| Compound | Space group | System | Theory | Remark | Result | lab value |
|---|---|---|---|---|---|---|
| In2GaAlN4 | P3m1 | - | HSE06@PBE | - | computed E$_{gap}$ 1.53 eV | - |
| Al$_{5}$Co$_{2}$ | P6$_{3}$/mmc, #194 | neutral missing aluminum atom (VAl) (next to 6 Al and 6 Co), 28-atom supercell | LAK | - | electronic density of states near the Fermi level (within about 0.4 eV) 0.414 states/eV per atom | - |
| Ta$_{2}$O$_{5}$ | Cmmm, #65 | (110) face, t$_{film}$ = 11.1 Å | GGA-PBE | - | computed E$_{gap}$ 2.36 eV | bulk Ta2O5 (phase not stated): band gap = 3.9 eV |
| Sn2Si3CGe4 | Imm2 | In substituting for Si (site 3 of 3), 1 in 9 | GGA-PBE | - | energy of substitution 0.51 eV | - |
| ZnCdTe$_{2}$ | I$\bar{4}$2d, #122 | - | bond-order (force field) | - | atomic volume 30.5 Å³ per atom | - |
| Al$_{4}$Sb$_{3}$As | P$\bar{4}$3m, #215 | substitutional tellurium impurity at the antimony site (TeSb), 1-in-12 replacement | LAK | doubtful: it includes the strain energy of another functional's geometry | energy of substitution 0.85 eV | - |
| Ga$_{5}$P$_{2}$As$_{3}$ | Imm2, #44 | - | GGA-PBEsol | - | minimum optical phonon frequency ω$_{min}$ at the Γ point (imaginary modes negative) 66.13 cm⁻¹ | - |
| ZnSe | - | (110) face, t$_{film}$ = 6.1 Å | HSE06@PBE | - | computed minimum vertical band gap 2.867 eV | bulk ZnSe (F-43m): band gap = 2.67 eV (300 K, direct) |